ZrBeB (P6̄m2, No. 187)
functional: DFT (PBE)
magnetic moment: 0.00 μB/atom

KCo₂ScO₄ (P3̄m1, No. 164)
functional: r²SCAN+rVV10
formation energy: -2.08 eV/atom

HfTaCo (F-43m)
functional: r2SCAN meta-GGA
formation energy: 0.19 eV/atom

EuGdLuO₄ (Pmc2₁, No. 26)
functional: r2SCAN meta-GGA
volume: 14.5 Å³/atom

NaCrTe3 (Cmcm)
functional: DFT (PBE)
largest atomic moment: 2.72 μB
magnetisation: 0.00 T
size of the spin polarisation at Fermi level: 0.0 %
lead of parallel spins over the best other order: -38.7 meV per magnetic atom

AgReO₄ (silver(I) perrhenate) (I4₁/a, No. 88)
functional: r²SCAN+rVV10
density: 7.36 g/cm³
energy above competing phases: -151 meV/atom
cohesive energy: 5.19 eV/atom
measured: density 6.933 g/cm³

KLi₂NbO₄ (P6₃cm, No. 185)
functional: r²SCANh
magnetic moment: 0.00 μB/atom

LiMn₂FeF₈ (Immm, No. 71)
functional: DFT (PBE)
density: 3.67 g/cm³
cohesive energy: 4.38 eV/atom

BaSbS2I (C2/c)
functional: DFT (PBE)
formation energy: -1.12 eV/atom

ScNi₂As₂ (I4/mmm, No. 139)
functional: r2SCAN meta-GGA
shear modulus: 35 GPa
Young's modulus: 95 GPa

Ta₃Ni₄Rh₂Ga₃ (I4/mmm, No. 139)
functional: r2SCAN meta-GGA
volume: 13.6 Å³/atom

Sr2TiReO6 (I4/m)
functional: r²SCAN+U
density: 6.85 g/cm³
energy above competing phases: 22 meV/atom